Computed values

Within hybrid DFT (HSE06), MoTaW$_{2}$ [Fm$\bar{3}$m, cubic] is found to have a formation energy of -0.07 eV per atom. Cd3HgS2Te2 [Pm] was studied in hybrid DFT (HSE06), where its formation energy equals -0.52 eV per atom. Hg$_{2}$PbTe$_{4}$Zn [R3m, rhombohedral] was studied in SOGGA, where its formation energy equals -0.12 eV per atom. Within hybrid DFT (HSE06), Fe$_{3}$MoNb$_{2}$ [R$\bar{3}$m, rhombohedral] is found to have a formation energy of 0.73 eV per atom. NbP$_{2}$Sc [P4/mmm, tetragonal] was studied in OFR2, where its formation energy equals -1.13 eV per atom. LaSn [Pm$\bar{3}$m, cubic] was studied in DFT (r2SCAN), where its formation energy equals -0.73 eV per atom. Within DFT (r2SCAN), AgS$_{2}$Y [C2/m, monoclinic] is found to have a formation energy of -1.57 eV per atom. MgAgCl3 [P-31m] was studied in r2SCAN+D4 (remark: doubtful: it includes the strain energy of another functional's geometry), where its formation energy equals -1.55 eV per atom.